First-principles data

r2SCAN gives LuFe<sub>2</sub> (space group P6<sub>3</sub>/mmc) a colour CIELAB (L*) of 79, a colour CIELAB (a*) of -1, a colour CIELAB (b*) of 2 and a colour CIELAB (C*) of 2.
r2SCAN gives MgIn<sub>4</sub>Bi (space group Cmcm) a colour CIELAB (L*) of 93, a colour CIELAB (a*) of 0.00, a colour CIELAB (b*) of 0.00 and a colour CIELAB (C*) of 1.